TlNiGaF6 (P312, #149)
functional: LDA
net magnetic moment: 0.22 μB/atom

Cu2InFeSe4 (I-42m, #121), (100) slab, 14.1 Å film
functional: HSE06
net magnetic moment: 0.53 μB/atom

Fe3Ga2, (10-11) slab, about 8 Å thick
functional: PBEsol
net magnetic moment: 1.08 μB/atom

FeCo3Ni3 (P63/m, #176)
functional: PBEsol
net magnetic moment: 1.34 μB/atom

Co2Al3 (I4/mmm, #139)
functional: HISS
net magnetic moment: 0.24 μB/atom

WMnFeAl (F-43m, #216), (110) slab, 6.2 Å film
functional: HSE06
net magnetic moment: 1.18 μB/atom

HfFe5 (F-43m)
functional: LDA
net magnetic moment: 1.73 μB/atom

Cr5NiS8 (P-1, #2), (010) slab, 10.3 Å film
functional: PBEsol
remark: not the ground state; doubtful
net magnetic moment: 0.26 μB/atom

hexagonal FeGe (P6/mmm), (10-11) surface, 7.7 Å film
functional: HSE12s
net magnetic moment: 1.36 μB/atom

TiPdIn (P-62m, #189), (10-10) slab, 11.0 Å film
functional: HSE06
net magnetic moment: 0.30 μB/atom

Cs2CuMnCl6 (I4/mmm, #139)
functional: r2SCAN
net magnetic moment: 0.40 μB/atom

ZrMn6AlIn4Sn (P-6m2)
functional: r2SCAN
net magnetic moment: 1.59 μB/atom